Within HSE06, InAlPAs (space group R3m) is found to have a calculated band gap of 2.04 eV.

orthorhombic AlGa5N6 (space group Cmmm) (+2% (001) biaxial strain, out-of-plane dimension fixed) was studied in HSE06, where its calculated band gap equals 1.79 eV.

HfPtS3Se (space group P3m1) was studied in DD-r2SCANH, where its calculated band gap equals 1.22 eV.

Within r²SCAN, Pb2CdSSe2 (space group Imm2) is found to have a calculated band gap of 0.66 eV.

Within LAK, Na2CaCl4 (space group Cmmm) is found to have a calculated band gap of 6.29 eV.

Rb2AuAgS2 (space group C2/m) was studied in PBE0, where its calculated band gap equals 3.19 eV.

rhombohedral SnPb4STe4 (space group R-3m) was studied in B3PW91, where its calculated band gap equals 1.04 eV.

Within HISS, Sr2PtAl (space group R3m) (+2% uniaxial strain along [11-20], other dimensions held) is found to have a calculated band gap of 0.00 eV.